WF6 on the bare surface of amorphous Al2O3, not dissociated, surface concentration 0.90E14 cm-2 by r²SCAN+rVV10 (remark: partly dissociated, with a bond stretched by over 18%; one small patch, and a learned potential made the glass; at best metastable, as a reacted form is lower in r2SCAN+rVV10) → surface deformation energy 1.13 eV, deformation energy of the adsorbate 3.09 eV, interaction energy of the deformed adsorbate and surface -6.72 eV, E_ads,nl (nonlocal dispersion part of the adsorption energy) -0.30 eV